{"formula": "am-InGaZnO₄", "case": "O atom (bonded to 2 In and 1 Ga; to 3 In and 1 Ga without the defect; 2.23 Å from the defect) at an O vacancy (charge +2; the missing O was bonded to 2 In and 1 Zn; nearest metals Zn at 2.0 Å, In at 2.1 Å, In at 2.3 Å, Zn at 2.7 Å and Zn at 3.1 Å)", "xc": "HSE06 on r2SCAN geometries", "remark": "such values missed their lab check; a learned potential made the glass", "¹⁷O quadrupole coupling constant (C_Q) [MHz]": 4.26}